Calculated properties

Q: What does LDA give for orthorhombic Fe2AlV (No. 65) (remark: doubtful: the average over energy may be far from the value at the Fermi level itself, and can even change the other way)?
A: The N(E) within ~0.4 eV of EF is 0.701 states/eV per atom.

Task: estimate the HSEsol result for monoclinic YHfAg (No. 11).
Answer: N(E) within ~0.4 eV of EF 0.600 states/eV per atom

Task: estimate the HSE06 result for trigonal Hf6CNO (No. 149).
Answer: N(E) within ~0.4 eV of EF 0.512 states/eV per atom, maximum zone-centre vibrational frequency of the computational cell 618.5 cm^-1 and ΔE_mix vs. P-31m Hf6N2O and P-31m Hf6C2O -0.390 meV atom⁻¹

Q: What does mBEEF give for trigonal Pt9Al2Ga (No. 164)?
A: The N(E) within ~0.4 eV of EF is 0.507 states/eV per atom and the ΔE_mix vs. Pm-3m Pt3Al and Pm-3m Pt3Ga is 1.853 meV atom⁻¹.

Q: What does GGA-PBEsol give for orthorhombic Nb11Cu (No. 71)?
A: The N(E) within ~0.4 eV of EF is 1.110 states/eV per atom, the isotropic shear modulus μ (Hill approximation) is 34.03 GPa, the VRH Young's modulus is 96.00 GPa, the Poisson's ratio (Voigt–Reuss–Hill average) is 0.411, the longitudinal wave speed cL in a polycrystal is 5.049 km s⁻¹ and the transverse sound velocity vt of the polycrystalline aggregate is 1.966 km s⁻¹.

Q: What does r²SCAN+SOC give for monoclinic ordered ZrSi0.25Ge1.75 (No. 8)?
A: The N(E) within ~0.4 eV of EF is 0.293 states/eV per atom and the ΔE_mix vs. Cmcm ZrSi2 and Cmcm ZrGe2 is 5.942 meV atom⁻¹.

Q: What does LDA give for monoclinic Al4SbN3 (No. 8) (remark: doubtful)?
A: The N(E) within ~0.4 eV of EF is 0.230 states/eV per atom.

Q: What does HSE06 give for tetragonal ordered Hf0.25Zr0.75GaSb (No. 107)?
A: The N(E) within ~0.4 eV of EF is 0.523 states/eV per atom.

Q: What does HSE06 give for tetragonal Ca4Zn (No. 139)?
A: The N(E) within ~0.4 eV of EF is 0.771 states/eV per atom.

Q: What does GGA-PBEsol give for trigonal Ta5VC6 (No. 164)?
A: The N(E) within ~0.4 eV of EF is 0.353 states/eV per atom, the isotropic shear modulus μ (Hill approximation) is 228.5 GPa, the VRH Young's modulus is 559.2 GPa, the single-crystal elastic constant C11 is 627.7 GPa, the single-crystal elastic constant C12 is 174.0 GPa and the single-crystal elastic constant C13 is 213.1 GPa.

Task: estimate the LDA result for orthorhombic Ta2Nb3Bi (No. 38).
Answer: N(E) within ~0.4 eV of EF 0.798 states/eV per atom

Q: What does r²SCAN give for monoclinic CaYPt2 (No. 5)?
A: The N(E) within ~0.4 eV of EF is 0.426 states/eV per atom.

Q: What does HLE17 give for cubic Ag3PoF (No. 221)?
A: The N(E) within ~0.4 eV of EF is 0.105 states/eV per atom.

Task: estimate the r²SCAN result for tetragonal ordered LaMn2Al0.5Ga1.5C (No. 107).
Answer: N(E) within ~0.4 eV of EF 0.423 states/eV per atom, spin polarization around the Fermi energy 28.25 %, maximum zone-centre vibrational frequency of the computational cell 499.8 cm^-1 and maximum site-projected spin moment 2.938 μ_B

Q: What does optB86b-vdW give for V8MoWAl2 (I4/mmm)?
A: The N(E) within ~0.4 eV of EF is 0.990 states/eV per atom.

Q: What does optB86b-vdW give for monoclinic MnVCo6In4 (No. 12)?
A: The N(E) within ~0.4 eV of EF is 0.762 states/eV per atom, the spin polarization around the Fermi energy is 2.90 % and the maximum site-projected spin moment is 2.998 μ_B.

Q: What does AM05 give for tetragonal ordered Co2NiAl1.5In1.5 (No. 139)?
A: The N(E) within ~0.4 eV of EF is 0.636 states/eV per atom, the spin polarization around the Fermi energy is 2.23 % and the maximum site-projected spin moment is 0.442 μ_B.

Task: estimate the GGA-PBEsol result for Ag3Mg2BiO6 (C2/m) (on the lattice of Na3Mg2BiO6).
Answer: N(E) within ~0.4 eV of EF 0.234 states/eV per atom

Task: estimate the r²SCAN result for orthorhombic MoCoPt2 (No. 63).
Answer: N(E) within ~0.4 eV of EF 0.868 states/eV per atom, spin polarization around the Fermi energy 1.82 %, maximum zone-centre vibrational frequency of the computational cell 228.8 cm^-1, maximum site-projected spin moment 1.937 μ_B and ΔE_mix vs. P63/mmc MoCo3 and P63/mmc MoPt3 -52.85 meV atom⁻¹

Q: What does r²SCAN give for NbPd2Zn (Fmmm) (on the lattice of VPd2Zn)?
A: The N(E) within ~0.4 eV of EF is 0.771 states/eV per atom and the maximum zone-centre vibrational frequency of the computational cell is 257.3 cm^-1.

Q: What does r²SCAN+rVV10 give for MgMoSe4 (C2/c) (-3% biaxial strain in the (010) plane)?
A: The N(E) within ~0.4 eV of EF is 0.393 states/eV per atom, the energy difference ΔE with respect to the unstrained lattice is 12.13 meV atom⁻¹ and the mean biaxial stress (tension positive) is -2.680 GPa.

Q: What does rVV10 give for monoclinic ordered NbZr0.5Ti0.5S2Se2 (No. 12)?
A: The N(E) within ~0.4 eV of EF is 0.525 states/eV per atom.

Task: estimate the GGA-PBEsol result for tetragonal ordered Mg2.5Cd0.5Zn2Sn (No. 139) (+2.4% biaxial strain in the (001) plane, other dimensions held).
Answer: N(E) within ~0.4 eV of EF 0.358 states/eV per atom, energy difference ΔE with respect to the unstrained lattice 7.458 meV atom⁻¹ and mean biaxial stress (tension positive) 2.434 GPa

Task: estimate the HSE06 result for monoclinic ordered Ba2Mg1.5Zn0.5Al (No. 8).
Answer: N(E) within ~0.4 eV of EF 0.615 states/eV per atom, maximum zone-centre vibrational frequency of the computational cell 267.3 cm^-1 and ΔE_mix vs. Immm Ba2Zn2Al and Immm Ba2Mg2Al 8.848 meV atom⁻¹